DFT results

When strontium tin chloride (Sr$_3$SnCl$_8$) (I4/mmm) is calculated with r2SCAN meta-GGA, the G-modulus is 14 GPa and the tensile modulus is 37 GPa.